| Crystal | Symmetry | Case | Functional | Remark | Result |
|---|---|---|---|---|---|
| hexagonal LiAg3 | #194 | zinc-for-lithium substitution (Zn_Li), biaxial ε∥ = +3% on (0001), 25% Zn | revPBE+D3(BJ) | doubtful | density of states within about 0.4 eV of the Fermi level 0.254 states/eV per atom |
| cubic V3Al | #223 | lead-for-aluminum substitution (Pb_Al), 1/8 substitution | GGA-PBEsol | doubtful | density of states within about 0.4 eV of the Fermi level 1.416 states/eV per atom; net spin moment of the cell 0.003 μB |
| cubic ordered Ta0.25Nb0.75C | #221 | neutral vacant niobium site (Vac_Nb), supercell of 32 atoms | GGA-PBE | doubtful: the k-mesh, or the interpolation on it, may be too coarse | density of states within about 0.4 eV of the Fermi level 0.334 states/eV per atom |
| orthorhombic TiSiGe | #22 | - | r²SCAN | - | density of states within about 0.4 eV of the Fermi level 0.332 states/eV per atom |
| rhombohedral ordered Sn0.25Si0.25Ge0.5 | #160 | - | GGA-PBE | - | density of states within about 0.4 eV of the Fermi level 0.072 states/eV per atom |
| monoclinic IrPtPd2Si4 | #6 | cadmium-for-palladium substitution (Cd_Pd) (next to 2 Pd, 2 Pt and 6 Si), 12.5% Cd doping | GGA-PBEsol | - | density of states within about 0.4 eV of the Fermi level 0.243 states/eV per atom |
| tetragonal SrSnPb2 | #123 | - | GGA-PBE | doubtful | density of states within about 0.4 eV of the Fermi level 0.494 states/eV per atom |
| ZrSnS2Se2 | - | 2D form | GGA-PBE | - | density of states within about 0.4 eV of the Fermi level 0.172 states/eV per atom |
| tetragonal Co3NiSi8 | #139 | neutral native nickel interstitial (Ni_i), supercell of 24 atoms | r²SCAN | - | density of states within about 0.4 eV of the Fermi level 0.212 states/eV per atom |
| orthorhombic TaWMo2Si8 | #47 | indium-for-silicon substitution (In_Si) (next to 4 Mo, 5 Si and 1 Ta), 12.5% In doping | optB88-vdW | - | density of states within about 0.4 eV of the Fermi level 0.325 states/eV per atom |
| WTiSe4 | - | 2D form | WC | - | density of states within about 0.4 eV of the Fermi level 0.549 states/eV per atom |
| trigonal Zr2CN | #164 | neutral vacant carbon site (Vac_C) (site 1 of 2), supercell of 36 atoms | SCAN | - | density of states within about 0.4 eV of the Fermi level 0.261 states/eV per atom |